Within HISS, SnSi6C in No. 6 ((100)-plane biaxial strain: -1.5%) is found to have a strain-induced change in total energy of 5.682 meV per atom and an average in-plane stress (tensile positive) of -3.732 GPa. FeCu2Ga4 in No. 139 ((100)-plane biaxial strain: -3%) was studied in r²SCAN (remark: doubtful), where its strain-induced change in total energy equals 21.84 meV per atom. Within MACE-MPA-0 (machine-learned potential), magnesium peroxide in No. 205 ((001)-plane biaxial strain: -0.5%) is found to have a strain-induced change in total energy of 0.316 meV per atom and an average in-plane stress (tensile positive) of -1.041 GPa. Ti2Se3 in No. 167 ((0001)-plane biaxial strain: +0.5%) was studied in HSE, where its strain-induced change in total energy equals 0.353 meV per atom and its average in-plane stress (tensile positive) equals 0.547 GPa. Within GGA-PBEsol, Pb2SnS2Te in No. 164 (-1.2% axial strain in the [0001] direction) is found to have a strain-induced change in total energy of 0.594 meV per atom and a uniaxial tensile stress (negative in compression) of -0.541 GPa. Ti2Sn in No. 194 (+3% equibiaxial strain in (0001), other strain components zero) was studied in HSE, where its strain-induced change in total energy equals 31.83 meV per atom and its average in-plane stress (tensile positive) equals 8.814 GPa. Within r2SCAN+D3(BJ)-ATM, Rb2OsO2F4 in No. 12 (strained +0.75% in shear between [010] and [100]) is found to have a strain-induced change in total energy of 0.050 meV per atom and a shear component of the stress tensor of 0.133 GPa. Hg2STe in P-4m2 (+3% biaxial strain in the (001) plane, other dimensions held) was studied in Stillinger-Weber (force field), where its strain-induced change in total energy equals 17.14 meV per atom and its average in-plane stress (tensile positive) equals 3.033 GPa. Within r2SCAN+D3(BJ)-ATM, K2Na2MgZn3P4 in Fmm2 (+1% uniaxial strain along [100]) is found to have a strain-induced change in total energy of 0.540 meV per atom and a uniaxial tensile stress (negative in compression) of 0.811 GPa. double perovskite barium zinc tungstate ((110)-plane biaxial strain: +3.6%) was studied in r2SCAN+SOC, where its strain-induced change in total energy equals 26.55 meV per atom and its average in-plane stress (tensile positive) equals 8.321 GPa.